Hg2TeO3 (Pma2), electrons; HSE06+SOC; highest power factor over relaxation time (300 K): 9.5 ×10¹⁰ W/(m K² s); highest power factor over relaxation time (600 K): 27 ×10¹⁰ W/(m K² s); highest power factor over relaxation time (900 K): 49 ×10¹⁰ W/(m K² s)
LiBa4Sb3O12 (Im-3m); r2SCAN; highest polar longitudinal frequency: 735 cm-1
Ho3CuSiS7 (P63), at 300 K; r2SCAN; frequency below which heat is carried in 100 nm grains (50%): 44 cm-1; frequency below which heat is carried in 100 nm grains (90%): 119 cm-1
BaAl4 (I4/mmm); r2SCAN; highest mode slope: 9.1 cm-1/GPa; highest mode Gruneisen parameter: 1.48; least Gruneisen parameter of modes from 50 cm-1: 0.9; bulk modulus: 54 GPa
K2NaGaAs2 (Ibam), conduction electrons; r2SCAN+SOC; Seebeck coefficient at 600 K (doping 1e+18 per cm³): -608 μV/K; Seebeck coefficient at 600 K (doping 1e+19 per cm³): -416 μV/K; Seebeck coefficient at 600 K (doping 1e+20 per cm³): -254 μV/K; Seebeck coefficient at 600 K (doping 1e+21 per cm³): -126 μV/K
AgWSbO6 (P-31c), at 600 K; r2SCAN; frequency below which heat is carried (50%): 57 cm-1; frequency below which heat is carried (90%): 270 cm-1
MgBeSn2P4 (I-4), conduction electrons; HSE06+SOC; Seebeck coefficient at 600 K (doping 1e+18 per cm³): -585 μV/K; Seebeck coefficient at 600 K (doping 1e+19 per cm³): -391 μV/K; Seebeck coefficient at 600 K (doping 1e+20 per cm³): -224 μV/K; Seebeck coefficient at 600 K (doping 1e+21 per cm³): -106 μV/K
rock-salt cadmium monoxide, hole carriers; r2SCAN+SOC (remark: The undoped crystal's own electrons and holes change the coefficient by 10 μV/K or more up to 10¹⁹ per cm³ at 300 K, up to 10²⁰ at 600 K and up to 10²¹ at 900 K, and the second set's often at heavier doping and lower temperature too. Those values, of which some even have their sign reversed, hang on the gap, and on giving electrons and holes the same relaxation time. r2SCAN usually makes a gap too narrow. HSE06 gives these bands a gap of 0.88 eV); Seebeck coefficient at 300 K (doping 1e+18 per cm³): -24 μV/K; Seebeck coefficient at 300 K (doping 1e+19 per cm³): 216 μV/K; Seebeck coefficient at 300 K (doping 1e+20 per cm³): 357 μV/K; Seebeck coefficient at 300 K (doping 1e+21 per cm³): 184 μV/K